Computed values

1. 2H-SiC (P63mc), started as wurtzite: DFT-r2SCAN (remark: doubtful: it includes the strain energy of another functional's geometry) energy relative to the P63mc structure 3.95 meV/atom